compound, system, functional, remark, "lower estimate of log10 of the relative uptake rate, Cu(111) vs. Ta2O5, at T = 150 °C", "lower estimate of log10 of the relative uptake rate, Cu(111) vs. Ta2O5, at T = 250 °C", "lower estimate of log10 of the relative uptake rate, Cu(111) vs. Ta2O5, at T = 350 °C", "upper bound on log10 of the uptake-rate ratio, Cu(111) to Ta2O5, at 150 °C", "upper bound on log10 of the uptake-rate ratio, Cu(111) to Ta2O5, at 250 °C", "upper bound on log10 of the uptake-rate ratio, Cu(111) to Ta2O5, at 350 °C"
bare Cu(111) versus amorphous Ta2O5 with 4.7 OH per nm², "initial uptake of methoxo(methyl)bis(methylcyclopentadienyl)hafnium with no inhibitor, precursor at 10 Pa", transition-state theory on optB88-vdW//r2SCAN+rVV10 (no better than guessing on published processes), "r2SCAN+rVV10 missed its lab check on sticking probabilities; first steps on ideal surfaces, not a film's selectivity; one patch of a glass that a learned potential made; the limits are for a further step that takes 1 s or no time; the slab has a lower form; this approach missed its lab check on selectivity; uptake on Cu(111) may be too high", -10.3, -9.7, -9.3, -2.1, -3.1, -3.7